compound	space group	method	R at λ = 450 nm [%]	R at λ = 550 nm [%]	R at λ = 633 nm [%]	R at λ = 650 nm [%]
Y5Pd4Pt	P4/mmm	r2SCAN meta-GGA	34	47	59	60
Hf$_2$NiSi$_2$	C2/m	r2SCAN meta-GGA	43	50	51	51
AgBaSi	Immm	r2SCAN meta-GGA	40	48	55	56
Ga$_3$GeNb$_2$	C2/m	r2SCAN meta-GGA	55	53	53	54
AlCu$_3$	Immm	r2SCAN meta-GGA	51	36	87	89
Y2Pt2Sn	Cmmm	r2SCAN meta-GGA	47	52	46	45
Ca3Cu4Ga2	C2/m	r2SCAN meta-GGA	60	60	63	64
Zr2TiAgO	P4/mmm	r2SCAN meta-GGA	53	53	56	55
Au$_2$Ni$_3$Sr	P6/mmm	r2SCAN meta-GGA	53	56	57	58
AlAuEr	Pnma	r2SCAN meta-GGA	46	53	58	57
Fe$_3$GaSn$_2$	P6/mmm	r2SCAN meta-GGA	50	52	51	51
Mg2AgGa3	Pmm2	r2SCAN meta-GGA	79	80	80	80